First-principles data

## alpha-hafnium metal
DFT-PBEsol results
density of electronic states g(E) within roughly 0.2 eV on either side of the Fermi level: 0.797 states/eV per atom
directionally averaged bare plasma frequency: 4.236 eV
unscreened plasma energy in the basal plane: 4.157 eV
bare c-axis plasma frequency ω_p,c: 4.390 eV
product of resistivity and electron mean free path, averaged over directions: 13.58 10⁻¹⁶ Ω m²
ab-plane ρ × λ: 14.99 10⁻¹⁶ Ω m²

## WC-type niobium(III) nitride, uniaxial strain ε = -2% along [11-20]
DFT (r2SCAN) results
density of electronic states g(E) within roughly 0.2 eV on either side of the Fermi level: 0.079 states/eV per atom
ΔE vs. the undeformed cell: 7.437 meV/atom
axial stress under uniaxial loading (tensile positive): -11.25 GPa

## TaMo3 (space group P4/mmm)
DFT-PBE results
remark: doubtful
density of electronic states g(E) within roughly 0.2 eV on either side of the Fermi level: 0.524 states/eV per atom

## bcc elemental sodium, pressurized to 6 GPa
revTPSS results
density of electronic states g(E) within roughly 0.2 eV on either side of the Fermi level: 0.374 states/eV per atom
average v_F: 11.51 10⁵ m/s

## PtCu3 (space group P-6m2)
DFT-PBE results
density of electronic states g(E) within roughly 0.2 eV on either side of the Fermi level: 0.360 states/eV per atom
average v_F: 8.225 10⁵ m/s

## B2 ScRu (space group Pm-3m)
PBEsol+SOC results
density of electronic states g(E) within roughly 0.2 eV on either side of the Fermi level: 0.921 states/eV per atom
average v_F: 5.134 10⁵ m/s

## HfZrC2 (space group R-3m)
DFT-PBEsol results
density of electronic states g(E) within roughly 0.2 eV on either side of the Fermi level: 0.149 states/eV per atom
directionally averaged bare plasma frequency: 3.314 eV
unscreened plasma energy in the basal plane: 3.308 eV
bare c-axis plasma frequency ω_p,c: 3.326 eV
product of resistivity and electron mean free path, averaged over directions: 30.34 10⁻¹⁶ Ω m²
ab-plane ρ × λ: 30.45 10⁻¹⁶ Ω m²

## A15 V3Sn (space group Pm-3n)
DFT-PBEsol results
density of electronic states g(E) within roughly 0.2 eV on either side of the Fermi level: 1.471 states/eV per atom

## molybdenum monoarsenide (MoAs) (space group I41md)
WC results
density of electronic states g(E) within roughly 0.2 eV on either side of the Fermi level: 0.706 states/eV per atom
average v_F: 3.405 10⁵ m/s

## lanthanum digermanide (LaGe2) (space group P6/mmm)
DFT (LDA) results
density of electronic states g(E) within roughly 0.2 eV on either side of the Fermi level: 0.701 states/eV per atom
average v_F: 5.388 10⁵ m/s

## SnAl2C2 (space group P-3m1)
DFT-PBEsol results
density of electronic states g(E) within roughly 0.2 eV on either side of the Fermi level: 0.232 states/eV per atom

## TiRh3 (space group Pm-3m)
DFT-PBEsol results
density of electronic states g(E) within roughly 0.2 eV on either side of the Fermi level: 0.868 states/eV per atom
average v_F: 4.206 10⁵ m/s
directionally averaged bare plasma frequency: 6.122 eV
product of resistivity and electron mean free path, averaged over directions: 6.926 10⁻¹⁶ Ω m²